Simulation summary

## gaseous Mo(CO)3, name: tricarbonylmolybdenum
r2SCAN-D4//ωB97X-D3(BJ) results
VIE: 8.34 eV
adiabatic ionization potential: 8.21 eV

## reaction Ru(acac)3(g) + 3 HCHO(g) → Ru(s) + 27/4 C2H4(g) + 9/2 CO2(g), acac: acetylacetonate
ωB97M(2) with measured sublimation enthalpies results
remark: the same calculation in ωB97M-V missed its lab check
reaction enthalpy at 298 K: 0.04 eV